First-principles data

Task: estimate the r2SCAN result for MnNiGe (P-62m).
Answer: unsigned quadrupole coupling constant (QCC) of Ni 3.46 MHz and highest-frequency Ni NQR line 1.75 MHz

Q: What does HSE06 give for Bi<sub>2</sub>NiPtO<sub>8</sub> (No. 10)?
A: The calculated bandgap energy is 0.88 eV.

Task: estimate the r²SCAN+rVV10 result for SrMgSnCl<sub>6</sub> (No. 102).
Answer: average net Bader charge per Sr atom 1.64 e, average net Bader charge per Mg atom 1.75 e, average net Bader charge per Sn atom 1.38 e and average net Bader charge per Cl atom -0.79 e

Q: What does r2SCAN give for Ca<sub>2</sub>Pd<sub>4</sub>Sb<sub>3</sub>As (No. 115)?
A: The ω<sub>p</sub> is 4.17 eV, the rms Fermi velocity ⟨v_F²⟩^(1/2) is 6.19 ×10⁵ m/s, the ρ<sub>0λ</sub> product is 18.8 ×10⁻¹⁶ Ω m², the minimum plasma frequency is 3.50 eV, the maximum plasma frequency is 4.47 eV and the resistivity–mean free path product along the best axis is 16.1 ×10⁻¹⁶ Ω m².